Within scalar-relativistic r2SCAN, an isolated pair of neutral Mg and Y atoms (lowest electronic state found, spin-unrestricted) is found to have a N$_α$ − N$_β$ at R = 0.2 Å of 1, a N$_α$ − N$_β$ at R = 0.25 Å of 1, a N$_α$ − N$_β$ at R = 0.3 Å of 1, a N$_α$ − N$_β$ at R = 0.35 Å of 1, a N$_α$ − N$_β$ at R = 0.4 Å of 1 and a N$_α$ − N$_β$ at R = 0.45 Å of 1.

Within scalar-relativistic r2SCAN, an isolated neutral P–Cd atom pair (lowest unrestricted SCF solution located) is found to have a N$_α$ − N$_β$ at R = 1.2 Å of 1, a N$_α$ − N$_β$ at R = 1.3 Å of 1, a N$_α$ − N$_β$ at R = 1.4 Å of 1, a N$_α$ − N$_β$ at R = 1.5 Å of 1, a N$_α$ − N$_β$ at R = 1.6 Å of 1 and a N$_α$ − N$_β$ at R = 1.8 Å of 1.

Within scalar-relativistic r2SCAN, an isolated neutral He–S atom pair (lowest unrestricted SCF solution located) is found to have a N$_α$ − N$_β$ at R = 0.05 Å of 0.00, a N$_α$ − N$_β$ at R = 0.07 Å of 0.00, a N$_α$ − N$_β$ at R = 0.1 Å of 0.00, a N$_α$ − N$_β$ at R = 0.125 Å of 0.00, a N$_α$ − N$_β$ at R = 0.15 Å of 0.00 and a N$_α$ − N$_β$ at R = 0.2 Å of 0.00.

Within scalar-relativistic r2SCAN, an isolated neutral Na–Ru atom pair (lowest unrestricted SCF solution located) is found to have a N$_α$ − N$_β$ at R = 0.6 Å of 1, a N$_α$ − N$_β$ at R = 0.7 Å of 3, a N$_α$ − N$_β$ at R = 0.9 Å of 1, a N$_α$ − N$_β$ at R = 1 Å of 1, a N$_α$ − N$_β$ at R = 1.1 Å of 1 and a N$_α$ − N$_β$ at R = 1.2 Å of 1.

Within scalar-relativistic LDA, an isolated neutral Ru–In atom pair (lowest unrestricted SCF solution located) (remark: unlike r2SCAN's) is found to have a N$_α$ − N$_β$ at R = 0.4 Å of 1, a N$_α$ − N$_β$ at R = 0.45 Å of 3, a N$_α$ − N$_β$ at R = 1.8 Å of 1 and a N$_α$ − N$_β$ at R = 2 Å of 1.

Within scalar-relativistic CCSD(T), an isolated neutral Si–Mn atom pair (lowest unrestricted SCF solution located) (remark: less sure, as one determinant describes the pair poorly; unlike r2SCAN's) is found to have a N$_α$ − N$_β$ at R = 1.2 Å of 3.

Within scalar-relativistic r2SCAN, an isolated neutral Lu–Hf atom pair (lowest unrestricted SCF solution located) (remark: spin-contaminated, so the true ground state's may differ) is found to have a N$_α$ − N$_β$ at R = 0.4 Å of 1 and a N$_α$ − N$_β$ at R = 0.45 Å of 1.

an isolated pair of neutral B atoms (lowest electronic state found, spin-unrestricted) was studied in scalar-relativistic r2SCAN, where its N$_α$ − N$_β$ at R = 1.2 Å equals 4 and its N$_α$ − N$_β$ at R = 1.3 Å equals 4.

an isolated pair of neutral Ga and Se atoms (lowest electronic state found, spin-unrestricted) was studied in scalar-relativistic r2SCAN, where its N$_α$ − N$_β$ at R = 0.25 Å equals 1, its N$_α$ − N$_β$ at R = 0.3 Å equals 1, its N$_α$ − N$_β$ at R = 0.35 Å equals 1, its N$_α$ − N$_β$ at R = 0.4 Å equals 1, its N$_α$ − N$_β$ at R = 0.45 Å equals 3 and its N$_α$ − N$_β$ at R = 0.5 Å equals 1.

an isolated neutral Cr–Hf atom pair (lowest unrestricted SCF solution located) was studied in scalar-relativistic Hartree-Fock (remark: unlike r2SCAN's), where its N$_α$ − N$_β$ at R = 0.35 Å equals 0.00, its N$_α$ − N$_β$ at R = 1.3 Å equals 2, its N$_α$ − N$_β$ at R = 1.4 Å equals 2, its N$_α$ − N$_β$ at R = 1.5 Å equals 4, its N$_α$ − N$_β$ at R = 1.6 Å equals 4 and its N$_α$ − N$_β$ at R = 1.8 Å equals 4.

Within scalar-relativistic Hartree-Fock, an isolated neutral Sr–Tl atom pair (lowest unrestricted SCF solution located) (remark: unlike r2SCAN's) is found to have a N$_α$ − N$_β$ at R = 0.4 Å of 5, a N$_α$ − N$_β$ at R = 0.6 Å of 3, a N$_α$ − N$_β$ at R = 1.2 Å of 3, a N$_α$ − N$_β$ at R = 1.3 Å of 3 and a N$_α$ − N$_β$ at R = 1.4 Å of 3.

Within scalar-relativistic MP2, an isolated neutral Ba–Os atom pair (lowest unrestricted SCF solution located) (remark: unlike r2SCAN's) is found to have a N$_α$ − N$_β$ at R = 0.8 Å of 2 and a N$_α$ − N$_β$ at R = 2 Å of 0.00.